{"compound": "(010) GeSiN2O surface", "space_group": "Cc", "system": "5.7 Å thick film", "method": "DFT (PBE)", "surface energy [J/m²]": 1.72}
{"compound": "(001) SnCuAg surface", "space_group": "I4/mmm", "system": "18.9 Å thick film", "method": "DFT-LDA", "remark": "doubtful: it includes the strain energy of another functional's geometry", "surface energy [J/m²]": 0.72}
{"compound": "(11-20) AlGaPSb surface", "space_group": "P3m1", "system": "8.2 Å thick film", "method": "PET-OMat-S (machine-learned potential)", "surface energy [J/m²]": 0.38}
{"compound": "(111) L12 Ir3Ta surface", "system": "6.8 Å thick film", "method": "optB88-vdW", "remark": "doubtful: it includes the strain energy of another functional's geometry", "surface energy [J/m²]": 3.15}
{"compound": "HfGeO4 (hafnium germanate)", "space_group": "I-4m2", "system": "(100) surface plane, 5.8 Å thick film", "method": "DFT (PBE)", "surface energy [J/m²]": 0.74}
{"compound": "(010) Co2W2BP surface", "space_group": "Pmn21", "system": "11.7 Å thick film", "method": "MACE-MPA-0 (machine-learned potential)", "surface energy [J/m²]": 2.67}
{"compound": "(100) Cu6Ni surface", "space_group": "C2/m", "system": "12.4 Å thick film", "method": "DFT-LDA", "remark": "doubtful: it includes the strain energy of another functional's geometry", "surface energy [J/m²]": 2.02}
{"compound": "MgSiO3", "space_group": "C2/m", "system": "(001) surface, 22.2 Å film", "method": "DFT-LDA", "remark": "doubtful: it includes the strain energy of another functional's geometry", "surface energy [J/m²]": 1.87}
{"compound": "Ga5PAs2Sb2", "space_group": "R3m", "system": "(11-20) surface, 8.2 Å film", "method": "LAK", "remark": "doubtful: it includes the strain energy of another functional's geometry", "surface energy [J/m²]": 0.53}
{"compound": "Ti (titanium)", "space_group": "P6/mmm", "system": "(0001) surface plane, 3.7 Å thick film", "method": "PET-MAD-S 1.6 (machine-learned potential)", "surface energy [J/m²]": 2.09, "expt.": "Ti (phase not stated): mean surface energy = 1.7 J/m² (high temperature, printed temperature unit doubtful)"}
{"compound": "(11-20) Ga2AsSb surface", "space_group": "P3m1", "system": "8.5 Å thick film", "method": "DFT (PBE)", "surface energy [J/m²]": 0.37}
{"compound": "zinc-blende GaN", "space_group": "F-43m", "system": "(110) surface, 9.7 Å film", "method": "PET-OMat-S (machine-learned potential)", "surface energy [J/m²]": 1.74}
{"compound": "(010) NbTiSi4 surface", "space_group": "P21/m", "system": "7.1 Å thick film", "method": "PW91", "remark": "doubtful: it includes the strain energy of another functional's geometry", "surface energy [J/m²]": 1.39}
{"compound": "(100) V2Nb4C3N3 surface", "space_group": "C2/m", "system": "4.6 Å thick film", "method": "DFT (PBEsol)", "surface energy [J/m²]": 2.77}
{"compound": "(100) MnP-type nickel monosilicide surface", "system": "7.7 Å thick film", "method": "DFT (PBEsol)", "surface energy [J/m²]": 2.44}
{"compound": "TiWNi4", "space_group": "C2/m", "system": "(100) surface, 11.7 Å film", "method": "DFT (PBE)", "surface energy [J/m²]": 2.48}
{"compound": "(001) Th2S3-type titanium(III) oxide surface", "space_group": "Pnma", "system": "12.3 Å thick film", "method": "DFT (PBEsol)", "remark": "doubtful: it includes the strain energy of another functional's geometry", "surface energy [J/m²]": 2.01}
{"compound": "(110) CsCl-type nickel monoaluminide surface", "system": "6.1 Å thick film", "method": "RPBE", "remark": "doubtful: it includes the strain energy of another functional's geometry", "surface energy [J/m²]": 1.37}
{"compound": "GeSiO4", "space_group": "Cmmm", "system": "(010) surface, 12.3 Å film", "method": "DFT (PBEsol)", "surface energy [J/m²]": 1.14}
{"compound": "(100) WGeSi surface", "space_group": "Cmmm", "system": "9.2 Å thick film", "method": "revPBE", "remark": "doubtful: it includes the strain energy of another functional's geometry", "surface energy [J/m²]": 1.72}
{"compound": "Cr2PAs", "space_group": "Pmn21", "system": "(100) surface, 4.7 Å film", "method": "DFT (PBEsol)", "remark": "doubtful", "surface energy [J/m²]": 2.00}
{"compound": "(010) Al7Co surface", "space_group": "C2/m", "system": "7.1 Å thick film", "method": "DFT (PBEsol)", "surface energy [J/m²]": 1.30}
{"compound": "ScAlN2", "space_group": "Pmmn", "system": "(010) surface, 8.7 Å film", "method": "PET-OMat-S (machine-learned potential)", "surface energy [J/m²]": 0.97}
{"compound": "(11-20) Zr2Hf2N3 surface", "space_group": "R3m", "system": "4.8 Å thick film", "method": "r2SCAN+rVV10", "remark": "doubtful: it includes the strain energy of another functional's geometry", "surface energy [J/m²]": 2.69}
{"compound": "Ni2B", "space_group": "I4/mcm", "system": "(101) surface, 4.8 Å film", "method": "PET-OMat-S (machine-learned potential)", "surface energy [J/m²]": 2.25}
{"compound": "W2MoSi6", "space_group": "C222", "system": "(001) surface, 6.6 Å film", "method": "DFT (PBE)", "remark": "doubtful: it includes the strain energy of another functional's geometry", "surface energy [J/m²]": 2.11}
{"compound": "FeSi-type RuSi", "space_group": "P213", "system": "(001) surface, 11.7 Å film", "method": "PET-OMat-S (machine-learned potential)", "surface energy [J/m²]": 2.09}
{"compound": "(100) ZnMgO2 surface", "space_group": "Cmmm", "system": "7.9 Å thick film", "method": "DFT (PBE)", "surface energy [J/m²]": 2.67}
{"compound": "(100) beta-NaFeO2-type magnesium silicon nitride surface", "system": "5.3 Å thick film", "method": "PET-OMat-S+D3(BJ) (machine-learned potential)", "surface energy [J/m²]": 2.16}
{"compound": "(100) FeTeSe surface", "space_group": "Pmn21", "system": "3.8 Å thick film", "method": "DFT (PBE)", "remark": "doubtful", "surface energy [J/m²]": 0.69}
{"compound": "(010) InCa2 surface", "space_group": "Pnma", "system": "5.3 Å thick film", "method": "WC", "remark": "doubtful: it includes the strain energy of another functional's geometry", "surface energy [J/m²]": 0.72}
{"compound": "(100) Ni2LaAs2 surface", "space_group": "P4/nmm", "system": "6.3 Å thick film", "method": "DFT (PBE)", "remark": "doubtful: it includes the strain energy of another functional's geometry", "surface energy [J/m²]": 0.93}